Calculated properties

* Ga2AlPAs2 (I-4m2, No. 119), (100) plane strained biaxially by -3.6%, remaining dimensions unchanged: GW (G0W0 from PBE) calculated minimum direct band gap 1.767 eV
* BaTaS3 (P6_3/mmc, No. 194): DFT (PBEsol) density of states within about 0.2 eV of the Fermi energy 0.288 states/eV per atom